DFT results

Mn2CoGa (R-3m, no. 166), transition: Néel
functional: PBE disordered spins, mean field
T_N^MFA (disordered-spin method): 690 K